Computed values

crystal  symmetry  case  method  result
CrPd3  I4/mmm  at 2.5 GPa  DFT (PBEsol)  net spin moment 0.65 μB per atom
tetragonal YCo₂Ga₂  I4/mmm  -  LDA (VWN)  average DOS within approximately ±0.2 eV of the Fermi level 0.565 states/eV per atom